Computed values

HSE06-D3(BJ)//r2SCAN+rVV10 predicts that the etch step *ZrBr + HBr(g) → *ZrBr-Br + H (on 1 O), where Br is shared with Zr (HBr splitting its H-Br bond; once the site has reacted with 1 HBr) on bare (-111) surface of monoclinic ZrO2 (1.33 nm² supercell) (remark: not checked against measurements; other bonds change too; the product isn't quite the equation's) has a reaction energy (from the separated reactants to the product) of -1.26 eV.

RPBE//rev-vdW-DF2 predicts that SiH2I2* dissociation to SiH2I* and I* on the Ni/Si-terminated NiSi(111) surface at a preadsorbed Ni coverage of 7.8 nm⁻² (supercell area of 1.16 nm²) (remark: not checked against measurements; the surface itself rearranges; an adsorbate has partly split; an adsorbed state may be short-lived; it may split as it lands; a bond is so stretched that an adsorbate may be little more than its pieces) has a reaction energy (each species adsorbed separately) of -0.43 eV.

rev-vdW-DF2//r2SCAN+rVV10 predicts that the reaction C(CH3)3* → H* + CH2C(CH3)2(g) (β-hydride elimination; the group's β H atom goes to a surface Sb atom that is bonded to its site) at two bonded surface atoms (Ga-C(CH3)3 and bare Sb) on otherwise unpassivated GaSb(110) surface (1.58 nm² supercell) (remark: not checked against measurements) has a reaction energy (to the separated products) of 1.28 eV, a reaction energy (to the adsorbed products, before desorption) of 1.34 eV and a desorption energy of the gaseous product of -0.06 eV.

r2SCAN+rVV10//rev-vdW-DF2 gives H loss from Si2H6* to give SiH3SiH2* and H* on the Si-terminated (112) facet of tetragonal-phase MoSi2 already carrying 4.8 Cl adatoms per nm² (supercell area of 1.24 nm²) (remark: not checked against measurements; the surface itself rearranges; the layer rearranges into a higher form than its reference, and a lower one may exist) a reaction energy (each species adsorbed separately) of -0.51 eV.

RPBE//rev-vdW-DF2 predicts that SiF2I2* scission to SiF2I* + I* on Si-terminated ZrSi2 (021) (axis convention c < a < b) (remark: not checked against measurements) has a reaction energy (each species adsorbed separately) of -1.43 eV.

RPBE//rev-vdW-DF2 predicts that the reaction CH2C* → CH2* + C* on Al/Cu-terminated η2-CuAl(001) (axes b < c < a) (remark: not checked against measurements) has a reaction energy (each species adsorbed separately) of 0.38 eV.

rev-vdW-DF2 gives Rh(CH2CHCH2)2(CH2CHCH)(a) → Rh(CH2CHCH2)2(a) + CH2CHCH(a) on the rhodium (100) surface (remark: this method puts whole depositions too far uphill; a bond is so stretched that an adsorbate may be little more than its pieces) a reaction energy (each species adsorbed separately) of -0.37 eV.

HSE06-D3(BJ)//r2SCAN+rVV10 predicts that the reaction SnH4(g) → SnH3* + H* (dissociative adsorption) at the two atoms of the upper terrace's last dimer (bare Si and bare Si) on clean Si(001)-(2×1) with rebonded SB steps (4.73 nm² supercell) (remark: not checked against measurements; the steps were kept buckled, though a level form with spins is lower in some methods) has a reaction energy (from the separated reactants to the product) of -2.58 eV.

RPBE//rev-vdW-DF2 predicts that the dissociation of adsorbed CH3OH into adsorbed CH3 and adsorbed OH on Ru(0001) bearing 2.5 acetylacetonate ligands per nm² (1.59 nm² cell, acac: acetylacetonate) (remark: not checked against measurements) has a reaction energy (each species adsorbed separately) of -0.82 eV.

r2SCAN on r2SCAN+rVV10 geometries predicts that the reaction Ta-N + NH3 → Ta-NH2 + H-N of one molecule with one Ta-N bond in Ta3N5 in non-crystalline form (one scissile bond of 1.97 Å selected for a low-lying transition state, with 5 N around the target Ta and 3 Ta around the leaving N, whose other bonds are at 100° and 135° to it) (remark: the same calculation in r2SCAN+rVV10 missed its lab check on reaction energies; a learned potential made the glass; other bonds change too; the search is unsure in glasses with a metal; the attacked bond doesn't fully break) has a reaction energy (from the free gas and the empty glass, negative if favourable) of 0.11 eV.

optB88-vdW//rev-vdW-DF2 gives the reaction Cu(dmap)* → Cu(CH3N(CH3)CH2C(CH3)O)* + H* on Al/Cu-terminated θ-CuAl2(101) (dmap: 1-dimethylamino-2-propoxide) (remark: this method puts whole depositions too far uphill) a reaction energy (each species adsorbed separately) of 0.78 eV.

r2SCAN on r2SCAN+rVV10 geometries gives the reaction Si-H + HBr → Si-Br + H2 of one molecule with one Si-H bond in SiN:H (Si-rich, amorphous, H content 13 at.%, model Si52N56H16) (cleavage of one typical 1.48 Å bond between the attacked Si (bonded to 1 H, 3 N) and H (bonded to 1 Si)) (remark: the same calculation in r2SCAN+rVV10 missed its lab check on reaction energies; the glass is a bond-switching model; the molecule splits at another bond first) a reaction energy (from the free gas and the empty glass, with the by-product removed to the gas, negative if favourable) of -0.52 eV.

rev-vdW-DF2 predicts that dissociation of adsorbed CH2CHCHCH into CHCHCHCH* and H* on Al-terminated Ni2Al3(10-11) (remark: not checked against measurements) has a reaction energy (each species adsorbed separately) of 0.32 eV.

RPBE//rev-vdW-DF2 gives the reaction SiH3Cl* → SiH3* + Cl* on Si-terminated PtSi(011) (axes b < a < c) precovered with 6.3 Cl per nm² (1.58 nm² cell) (remark: not checked against measurements; the layer rearranges into a higher form than its reference, and a lower one may exist; the surface itself rearranges) a reaction energy (each species adsorbed separately) of 1.31 eV.

r2SCAN on r2SCAN+rVV10 geometries gives the reaction Si-O + HBr → Si-Br + H-O of one molecule with one Si-O bond in H-free amorphous silicon oxycarbide with 9 at.% C (Si42C10O64 model) (scission of one 1.68 Å bond chosen for its low-lying transition state, with 3 O and 1 C around the attacked silicon and 2 Si subtending 125° at the leaving oxygen) (remark: the same calculation in r2SCAN+rVV10 missed its lab check on reaction energies; the glass is a bond-switching model) a reaction energy (from the free gas and the empty glass, negative if favourable) of -0.63 eV.

r2SCAN+rVV10//rev-vdW-DF2 gives the reaction MoP(PF3)4* → MoP(PF3)3* + PF3* on Mo/N-terminated β-Mo2N(001) (remark: this method puts whole depositions too far uphill; a pose with a barely broken bond is lower) a reaction energy (each species adsorbed separately) of -1.20 eV.

rev-vdW-DF2 on r2SCAN+rVV10 geometries gives the reaction Si-O + HF → Si-F + H-O of one molecule with one Si-O bond in Y2Si2O7 in non-crystalline form (one typical bond, r = 1.64 Å, θ(Si–O–Si) = 134°, nearest neighbors of attacked Si: 4 O, of leaving O: 2 Si) (remark: the same calculation in r2SCAN+rVV10 missed its lab check on reaction energies; a learned potential made the glass; the search is unsure in glasses with a metal) a reaction energy (from the free gas and the empty glass, negative if favourable) of 0.77 eV.

optB88-vdW//rev-vdW-DF2 gives CHC(O)O(a) → CHCO(a) + O(a) on the Ir(100) facet (remark: not checked against measurements) a reaction energy (each species adsorbed separately) of 0.10 eV.

rev-vdW-DF2 gives adsorbed SiHOCH(CH3)2 splitting into adsorbed CH3CH(CH3)O and SiH on the C54-TiSi2(131) slab (Si/Ti-terminated, axes a < b < c) (remark: not checked against measurements) a reaction energy (each species adsorbed separately) of -0.41 eV.

ωB97M-V//r2SCAN+rVV10 gives the reaction AlMe2* → AlMe* + Me* (further dissociation; following AlMe3 → AlMe2* + Me*; the grafted Al is bonded to two O of the surface) on bare (101) face of anatase-phase TiO2 (1.16 nm² supercell) (remark: not checked against measurements) a reaction energy of 0.46 eV and a reaction energy (to the product, at the best site found) of 0.08 eV.

rev-vdW-DF2//r2SCAN+rVV10 gives the ligand transfer F* + Hacac → acac* + HF, which hands acac to a top Al atom (originally bonded to 5 F) on amorphous AlF3 (a-AlF3) (1.39 nm² supercell) (remark: not checked against measurements; one site of one small amorphous model; the product has a lower form) a reaction energy (from the separated reactants to the separated products) of 0.63 eV and a desorption energy of the gaseous product of 1.61 eV.

r2SCAN+rVV10//rev-vdW-DF2 gives dissociation of adsorbed CHNH2 into adsorbed NH2 and CH on the Al-terminated (110) surface of D0₂₃ ZrAl3 (remark: not checked against measurements) a reaction energy (each species adsorbed separately) of -1.93 eV.

r2SCAN+rVV10 predicts that the reaction Se-Se + CH3OH → Se-OCH3 + H-Se of one molecule with one Se-Se bond in amorphous GeSe2 (at one 2.31 Å bond picked for a low product, with the attacked Se bonded to 1 Se and 1 Ge, and the leaving Se to 1 Se and 1 Ge at an angle of 108° to the bond) (remark: this method missed its lab check on reaction energies; a learned potential made the glass) has a reaction energy (from the free gas and the empty glass, negative if favourable) of 0.68 eV.

RPBE//rev-vdW-DF2 gives CH3CHCH2(ads) → CH2CHCH2(ads) + H(ads) on Si-terminated IrSi(011), axes b < a < c, at an Si precoverage of 15.3 nm⁻² (supercell area of 1.57 nm²) (remark: not checked against measurements; the surface itself rearranges; an adsorbed state may be short-lived; the layer is metastable) a reaction energy (each species adsorbed separately) of 0.13 eV.